Simulation summary

## a-Ga-Zn-O (cation ratio Ga:Zn = 1:2), O atom (bonded to 2 Ga and 1 Zn; 3.06 Å from the defect) at an O vacancy (charge 0; the missing O was bonded to 1 Ga and 3 Zn; nearest metals Zn at 1.5 Å, Ga at 1.7 Å, Zn at 2.2 Å, Zn at 2.2 Å and Zn at 3.3 Å)
r²SCAN results
remark: not checked against measurements; a learned potential made the glass; with the core hole its sign may differ
initial-state O 1s binding-energy shift (relative to its element's mean in the defect-free film): -0.23 eV
initial-state O 1s binding-energy shift (relative to the same atom without the defect): -0.22 eV

## 2H-MoSe$_2$ (P63/mmc) substitutionally doped with phosphorus to 5.0×10²⁰ cm⁻³ (1.56% of the selenium sites), layered bulk, neutral dopants in a periodic supercell, undoped r2SCAN+rVV10 lattice parameters, without SOC
r2SCAN on r2SCAN+rVV10 geometries results
remark: not checked against measurements
spin splitting of the valence band edge (minority minus majority): 0.017 eV

## Ru(10$\bar{1}$0) at zero adsorbate coverage, etch step HF(g) → F (on 1 Ru) + H (on 3 Ru) (HF breaking its H-F bond), in-plane supercell area: 0.92 nm2
r2SCAN+rVV10 results
remark: its electronic state is in doubt; r2SCAN+rVV10's magnetism here may be an artefact
zero-point correction to the transition-state energy (relative to the separated reactants): -0.13 eV
zero-point correction to the adsorption energy before reaction: 0.04 eV
zero-point correction to the reaction energy (from the separated reactants to the product): -0.06 eV

## amorphous Ga2O3, Ga atom (bonded to 4 O; 3.15 Å from the defect) at an O vacancy (charge +2; the missing O was bonded to 3 Ga; nearest metals Ga at 1.9 Å, Ga at 1.9 Å, Ga at 2.0 Å, Ga at 3.1 Å and Ga at 3.2 Å)
LAK on r2SCAN geometries results
remark: such values missed their lab check; a learned potential made the glass
quadrupole coupling C_Q of ⁷¹Ga: 13.9 MHz

## hydrogenated a-SiCN containing 21 atom % H (Si$_{46}$N$_{32}$C$_{26}$H$_{28}$ supercell), reaction Si-H + H2 → Si-H + H2 of one molecule with one Si-H bond, 3-bond average, typical sites
r2SCAN on r2SCAN+rVV10 geometries results
remark: barely checked against measurements; the glass is a bond-switching model; this glass's gap and easiest reactions may be those of defects; probably about 0.2 eV too low, to judge by coupled cluster on molecules
transition-state energy (relative to the free gas and the empty glass): 2.60 eV
activation barrier (from the molecule's lowest state beside the bond): 2.47 eV

## P substituting for Al at the coincidence interface of RuAl(110) with Ta-terminated WC-type TaN(0001), solute coverage 1 atom per 1.51 nm², 6:10 coincidence cell, 24.7° rotation, TaN strained 1.6% and -0.5%
RPBE results
remark: the same calculation in r2SCAN missed its lab check; an idealized interface, with no sites tried inside the TaN; the conductor would break within itself first
Rice-Wang change in the work of separation per solute atom (negative if embrittling) (solute on the TaN fracture surface): 1.25 eV

## a-In-Zn-O (cation ratio In:Zn = 2:1), In atom (bonded to 5 O; 3.04 Å from the defect) at interstitial H (charge -1; as a hydroxyl; nearest metals Zn at 2.3 Å, Zn at 2.4 Å, Zn at 2.7 Å, In at 2.7 Å and In at 3.0 Å)
r²SCAN results
remark: not checked against measurements; a learned potential made the glass; it may ionize in a larger cell; metals trap two of the electrons, and in HSE06 such forms are almost never as stable as charge +1; without the cell's charged background, about 0.2 eV higher per unit of positive charge; with the core hole its sign may differ
initial-state In 1s binding-energy shift (relative to its element's mean in the defect-free film): 0.42 eV
initial-state In 1s binding-energy shift (relative to the same atom without the defect): 0.30 eV

## GaN, lithium replacing gallium complexed with magnesium replacing gallium, total spin moment of 1 μB in the 0 charge state and 2 μB in the -1 charge state, with a metastable structure in the -1 charge state
DD-r2SCAN results
mass-weighted displacement ΔQ between the charge states (0/-1): 3.39 amu^½ Å
largest displacement of an atom between the charge states (0/-1): 0.33 Å

## single adatom of Co on Ta(110) with one quarter of its top-layer sites taken by Ti
transition-state theory on r2SCAN+rVV10 with PBEsol's prefactor results
remark: not checked against measurements; functionals disagree on its spin; the slab's magnetism may be an artefact; the added element's arrangement is assumed
rate per path of hopping in the easiest direction (25 °C): 13000 s⁻¹
rate per path of hopping in the easiest direction (100 °C): 550000 s⁻¹
rate per path of hopping in the easiest direction (250 °C): 4.1e+07 s⁻¹
rate per path of hopping in the easiest direction (400 °C): 4.5e+08 s⁻¹

## a-InGaZnO (In:Ga:Zn = 1:2:1), O atom (bonded to 1 In, 1 Ga and 1 Zn; 3.94 Å from the defect) at an O vacancy with two H 2.2 and 4.7 Å away (charge +2; as one H on metal and a hydroxyl; the missing O was bonded to 2 In, 1 Ga and 1 Zn; the metals nearest to the vacant site are Zn at 2.0 Å, Ga at 2.1 Å, In at 2.5 Å, In at 2.9 Å and Ga at 3.2 Å)
r²SCAN results
remark: such values missed their lab check; a learned potential made the glass
quadrupole coupling C_Q of ¹⁷O: 4.67 MHz
field-gradient asymmetry η: 0.65

## clean Si(001)-2×1 capped by two atomic layers of Ge, neutral Te atom on Si's site, 2.36 nm² simulation cell
rev-vdW-DF2//r2SCAN+rVV10 results
remark: r2SCAN+rVV10 missed its lab check; includes a rearrangement of the surface; may include the trapping of the dopant's carrier; the dopant has lost some of that site's bonds
segregation energy from the ninth atomic layer to the fourth atomic layer (under a dimer row) (negative if favourable): -0.95 eV

## gaseous AsMe2(OiPr), name: isopropoxydimethylarsine
ωB97M-V//ωB97X-D3(BJ) results
remark: not checked against measurements
vertical ionization energy: 8.71 eV
adiabatic ionization energy: 7.99 eV

## a bilayer of PtSSe (Se-Pt-S from the bottom) on SnS2 sliding from AbC AcB to AbC BaC stacking, sites lettered from the bottom, anions in capitals, strained to a common lattice
LDA results
remark: not checked against measurements
peak interlayer shear stress (out of AbC AcB stacking): 502 MPa

## gaseous AgO, name: silver monoxide
binary-encounter-Bethe (BEB) theory on G0W0 levels//ωB97X-D3(BJ) results
remark: not checked against measurements
electron-impact ionization rate coefficient (Maxwellian electrons, kT = 2 eV): 2.5e-16 m³/s
electron-impact ionization rate coefficient (Maxwellian electrons, kT = 3 eV): 1.9e-15 m³/s
electron-impact ionization rate coefficient (Maxwellian electrons, kT = 5 eV): 1.1e-14 m³/s
electron-impact ionization rate coefficient (Maxwellian electrons, kT = 10 eV): 5.4e-14 m³/s

## the aqueous oxidation of the Si-H bond of Si-H on the dimer of a nine-atom cage cut from Si(100) and capped with H (a cluster model of silicon) by peracetic acid with HF, 3 further explicit waters, etchant at 1 mol/L, its parts already together, one-step oxidation
ωB97M-V/SMD//B3LYP-D4 results
remark: this method missed its lab check
electronic energy of the reactant complex relative to the separated reactants: -30.3 kJ/mol
electronic energy of the transition state relative to the separated reactants (Si-O forms, H-O forms, Si-H breaks, O-O breaks and 4 H transfers): 85.4 kJ/mol
electronic energy of the product complex relative to the separated reactants: -450.4 kJ/mol

## Si3Ge (P-4m2) with Te on 1.56% of the Ge sites (1.9×10²⁰ cm⁻³), ordered alloy, periodic array of neutral dopants, at the undoped r2SCAN lattice, no spin-orbit coupling
TASK on r2SCAN geometries results
remark: not checked against measurements; its carriers are neither clearly free nor bound; the conduction band edge is ill-defined
shift on doping of the lowest level into which the conduction band edge splits: -0.172 eV
spectral weight of the lowest level into which the conduction band edge splits: 81 %
shift on doping of the second-lowest level into which the conduction band edge splits: 0.285 eV
spectral weight of the second-lowest level into which the conduction band edge splits: 13 %

## pristine amorphous InGaZnO$_4$, band of the symmetric C-H stretch of CH3 bonded to Al (the higher in wavenumber of 2 such; one mode per cell) at the reacting site before the step AlMe2* → AlMe* + Me* (earlier: AlMe3 monomer dissociates at its bond to Me), slab model with a cell area of 1.2 nm²
rev-vdW-DF2 results
remark: not checked against measurements; one small patch, and a learned potential made the glass
infrared intensity (per cell, field normal to the surface): 5.9 km/mol

## oxygen-vacancy–hydrogen complex near the interface of m-HfO$_2$(001) grown on a-SiO$_2$, distance to interface 1 = 2.5 Å, in m-HfO$_2$
HSE results
remark: one site in one model
net spin moment (charge state -1): 0.00 μB
length of the H atom's shortest bond, to Hf (charge state -1): 1.958 Å
intrinsic atomic orbital (IAO) charge of the H atom (charge state -1): -0.22 e

## Ir(Me-amd)(CO)$_2$(g) + HCl(g) → IrCl(CO)$_2$(g) + HMe-amd(g), HMe-amd: N,N'-dimethylacetamidine, Me-amd: N,N'-dimethylacetamidinate
ωB97M-V//ωB97X-D3(BJ) results
remark: this method missed its lab check on transition metals' reaction enthalpies
reaction enthalpy at 298 K: 67.3 kJ/mol
Gibbs energy of reaction at 100 °C and 1 bar: 50.0 kJ/mol
Gibbs energy of reaction at 200 °C and 1 bar: 44.3 kJ/mol
Gibbs energy of reaction at 300 °C and 1 bar: 38.5 kJ/mol
Gibbs energy of reaction at 400 °C and 1 bar: 32.6 kJ/mol

## Mo(100) with one Mo atom 1.4 Å below the surface replaced by Sb
r2SCAN+rVV10 on rescaled rev-vdW-DF2 geometries results
remark: the same calculation in rev-vdW-DF2 missed its lab check on pure metals
substitution energy (Sb taken from gaseous SbH3 minus 3/2 H2, Mo returned to solid Mo): -0.77 eV
segregation energy (from the like site 4.6 Å deep, negative if this site is favored): -0.45 eV

## a-InGaZnO (In:Ga:Zn = 3:1:1), O atom (bonded to 3 In; 3.65 Å from the defect) at an O vacancy (charge +2; the missing O was bonded to 2 In, 1 Ga and 1 Zn; nearest metals Zn at 2.3 Å, In at 2.5 Å, In at 2.7 Å, Ga at 2.9 Å and In at 3.1 Å)
LAK on r2SCAN geometries results
remark: such values missed their lab check; a learned potential made the glass
quadrupole coupling C_Q of ¹⁷O: 4.25 MHz

## an N vacancy with added F near the interface of h-BN on monolayer MoS2, 1.8 Å into the h-BN from interface 1
HSE06+D3(BJ) results
remark: one site in one model; a metastable level; includes a wider rearrangement of the stack; this method missed its lab check
transition level above valence band of monolayer MoS2 (+2/+1): 1.75 eV

## reaction of HF with HfF$_3$–OHf(OH)$_3$ (model compound for HfO$_2$) that cleaves the Hf–O linkage in aqueous solution, 3 additional explicit water molecules, 1 M etchant, pathway in which the metal first binds the incoming group
LC-ωPBE-D3(BJ)/SMD//B3LYP-D4 results
remark: this method missed its lab check; the metal has fewer neighbors than in many solids, so may react far more easily than its film; the metal may hold too few waters; ωB97M-V's barriers on metals are below measured ones; forms with a further bridge, which can be much lower, were left out
Gibbs energy barrier at 25 °C (largest rise from the reactants or any minimum reached first): 65.7 kJ/mol
log10 of the Eyring rate per bond in s⁻¹ (25 °C, 1 mol/L of etchant): 1.3

## (001)-oriented CuCl$_2$ surface, reaction Cu(CNCH3)* + CNCH3(g) → Cu(CNCH3)2* at a top Cu atom (originally bonded to 4 Cl), in-plane supercell area: 1.67 nm2
rev-vdW-DF2//r2SCAN+rVV10 results
remark: not checked against measurements; a lower magnetic state may exist; a state may be metastable; a structure isn't fully relaxed; another spin state is close in energy; includes a change of distant moments; its electronic state is in doubt
reaction energy of the ligand's uptake: -0.28 eV

## clean RuAl(110) slab, F atom (bonded to Ta, and to Al of the surface) of intact adsorbed TaF5, coverage = 1.00/nm2
RPBE ΔSCF on r2SCAN+rVV10 geometries results
remark: not checked against measurements
core-level F 1s binding-energy shift (relative to F bonded to Ta in gaseous TaF5, a mean over 5 such atoms, after adding the adsorbate-free surface's work function): -3.66 eV

## the gas-phase dissociation CoCp(CO)(thf)⁺ → CoCp(thf) + CO⁺, thf: tetrahydrofuran
ωB97M-V//ωB97X-D3(BJ) results
remark: not checked against measurements; the double hybrid and the other functionals disagree
dissociation energy at 0 K: 9.64 eV

## a-InGaZnO (In:Ga:Zn = 2:1:2), In atom (bonded to 5 O; to 6 O without the defect; 2.80 Å from the defect) at an O vacancy (charge +2; the missing O was bonded to 2 In, 1 Ga and 1 Zn; nearest metals Ga at 1.6 Å, Zn at 2.1 Å, In at 2.6 Å, In at 2.8 Å and Zn at 3.4 Å)
HSE06 on r2SCAN geometries results
remark: such values missed their lab check, which had only other elements; a learned potential made the glass; the sign means little, as η is near 1
quadrupole coupling C_Q of ¹¹⁵In: -272 MHz

## amorphous SiO2 on amorphous InGaZnO4 (model 2), O atom (bonded to 1 Si at 1.60 Å and 1 In at 2.15 Å with an angle of 130°; 4.0 Å from the defect's centre; 0.5 Å into the amorphous SiO2 from the interface) at an O vacancy with 2 N in place of 2 O beside it (charge 0; 1.3 Å into the amorphous InGaZnO4 from the interface) in a stack
PBEsol ΔSCF on HSE06 geometries results
remark: atoms' shifts narrowly missed their lab check; one small model of the interface; includes a wider rearrangement of the stack; atoms move off their sites; includes this model's interface dipole
core-level O 1s binding-energy shift (relative to the mean line inside the amorphous InGaZnO4 without the defect): 0.64 eV
initial-state part of the O 1s shift (relative to the mean line inside the amorphous InGaZnO4 without the defect): -0.08 eV
final-state (screening) part of the O 1s shift (relative to the mean line inside the amorphous InGaZnO4 without the defect): 0.72 eV

## α-cristobalite SiO$_2$(101) slab terminated by 4.9 single Si–OH groups per nm² of surface, etch step (*O)SiF(CH3)2 + HF(g) + H2O(g) → *OH + H2O(g) + SiF2(CH3)2(g) (HF breaking the last Si-O back bond, with H2O as the proton's relay), lateral cell size: 1.63 nm²
transition-state theory on r2SCAN+rVV10 results
remark: this method missed its lab check on barriers; the products lie above the transition state
log10 of the rate constant of crossing the barrier in s⁻¹ (from the adsorbed state, 25 °C): -1.0
log10 of the rate constant of crossing the barrier in s⁻¹ (from the adsorbed state, 250 °C): 4.5
log10 of the rate constant of crossing the barrier in s⁻¹ (from the adsorbed state, 600 °C): 7.4

## ordered Hf$_{0.5}$Zr$_{0.5}$O$_2$ in Pc, fluorine replacing oxygen complexed with scandium replacing hafnium, polar orthorhombic phase, Hf and Zr in alternate (001) planes, charge +1, spin 1/2, on the O site with 2 Hf and 1 Zr at a mean 2.11 Å, about C1 symmetry, nucleus: F with 1 Sc at 2.15 Å, 1 Hf at 2.26 Å and 1 Zr at 2.27 Å, part of the defect, 2.95 Å from the atom with the most spin
HSE results
remark: a lower, rearranged state exists
net spin on the atom (in its Voronoi cell): -0.001 electrons

## amorphous In-Ga-Zn oxide (In:Ga:Zn = 2:3:1), O atom (bonded to 2 In and 2 Ga at 1.83 to 2.30 Å), defect-free, quenched sample 6
LAK on r2SCAN geometries results
remark: such values missed their lab check; a learned potential made the glass; the sign means little, as η is near 1
quadrupole coupling C_Q of ¹⁷O: -3.38 MHz

## α-Al2O3 in R-3c, interstitial Mo, charge +2, spin 1, about S6 symmetry, nucleus: Al with 6 O at 1.82 to 2.00 Å, 3.71 Å from the atom with the most spin, mean of 6 alike
PBEsol on HSE06 geometries results
quadrupole coupling eQVzz/h of ²⁷Al: -2.84 MHz
net spin on the atom (in its Voronoi cell): 0.003 electrons